Calculated properties

OFR2 predicts that Ta₃Hf₂N₄ (P-3m1) has a DOS near E_F (about ±0.2 eV) of 0.330 states/eV per atom.
As measured, unstrained GaFe3 (Fm-3m) has an ordered moment of 1.5 μB (for Fe, 298 K, site A). GGA-PBEsol gives D019 GaFe₃ (biaxially strained by -0.8% in the (10-10) plane) a DOS near E_F (about ±0.2 eV) of 0.788 states/eV per atom, a degree of spin polarisation around E_F of 19.19 %, a maximum local spin moment of 2.133 μB, a strain energy E_s of 1.324 meV per atom and an average in-plane stress (tensile positive) of -2.325 GPa.